ordered Mg0.2Zn0.8O (space group Immm, #71), (010) facet, d_slab = 8.5 Å
functional: DFT-LDA
surface energy: 0.98 J/m2

B2PSb (space group R3m), (11-20) surface, 5.2 Å film
functional: rSCAN
remark: doubtful: it includes the strain energy of another functional's geometry
surface energy: 1.27 J/m2

Fe2IrAl3 (space group P4/mmm), (110) surface, 4.1 Å film
functional: HSE
remark: doubtful: it includes the strain energy of another functional's geometry
surface energy: 1.39 J/m2

In3Ga2P4Sb (space group Cm), (010) surface, 6.2 Å film
functional: r²SCAN
surface energy: 0.73 J/m2

SrTcO3 (space group C2/m), (001) surface, 12.3 Å film
functional: GGA-PBEsol
surface energy: 1.08 J/m2

MgCd2ZnO4 (space group C2/m, #12), (010) facet, d_slab = 7.9 Å
functional: GGA-PBEsol
surface energy: 1.52 J/m2

Y2ZnAl (space group Fm-3m, #225), (110) facet, d_slab = 12.6 Å
functional: vdW-DF-C09
remark: doubtful: it includes the strain energy of another functional's geometry
surface energy: 1.53 J/m2

Sr2Pd2Al (space group Fdd2, #43), (100) facet, d_slab = 10.2 Å
functional: optB88-vdW
remark: doubtful: it includes the strain energy of another functional's geometry
surface energy: 0.95 J/m2

MgSeO3 (space group Pnma, #62), (100) facet, d_slab = 11.8 Å
functional: SCAN
remark: doubtful: it includes the strain energy of another functional's geometry
surface energy: 0.72 J/m2

BeZn2Se2Te (space group P3m1), (11-20) surface, 6.0 Å film
functional: r²SCAN
surface energy: 0.44 J/m2

CaHgI2 (space group R-3m), (11-20) surface, 19.7 Å film
functional: N12
remark: doubtful: it includes the strain energy of another functional's geometry
surface energy: 0.11 J/m2

NbPt3 (space group Pmmn, #59), (100) facet, d_slab = 4.6 Å
functional: PET-MAD-S 1.6 (machine-learned potential)
surface energy: 1.92 J/m2

V4W3 (space group I4/mmm, #139), (101) facet, d_slab = 9.1 Å
functional: optB88-vdW
remark: doubtful: it includes the strain energy of another functional's geometry
surface energy: 3.49 J/m2

BaAgSbSe3 (space group P21/m, #11), (010) facet, d_slab = 8.5 Å
functional: MACE-MPA-0 (machine-learned potential)
surface energy: 0.32 J/m2

NiAgAl3 (space group R3m, #160), (11-20) facet, d_slab = 7.1 Å
functional: GGA-PBEsol
surface energy: 1.28 J/m2

Y5SiSe5 (space group C2/m, #12), (010) facet, d_slab = 8.5 Å
functional: HSE
remark: doubtful: it includes the strain energy of another functional's geometry
surface energy: 0.56 J/m2